Computed values

crystal; system; functional; remark; reactant-complex free energy at 25 °C, referenced to the free reactants [kJ mol⁻¹]; Gibbs free energy of the first transition state (Si-F bond formation and H transfer) relative to the separated reactants at 25 °C [kJ mol⁻¹]; Gibbs free energy at 25 °C of adduct intermediate Int1 referenced to the infinitely separated reactants [kJ mol⁻¹]; G_rel of the 2nd TS (2 H transfers, T = 25 °C, zero at isolated reactants) [kJ mol⁻¹]; Gibbs energy ΔG of the 2nd intermediate (addition complex) relative to the infinitely separated reactants at 25 °C [kJ mol⁻¹]; G_rel of the 3rd intermediate (adduct, T = 25 °C, zero at isolated reactants) [kJ mol⁻¹]
aqueous cleavage of the Si-O bond of Si(OH)3-OH by HF with HCl; 3 additional explicit water molecules, 1 M preassociated etchant, associative pathway; r2SCAN-D4/SMD//B3LYP-D4; this method missed its lab check; 6.4; 52.6; 26.9; 31.5; 17.3; 14.7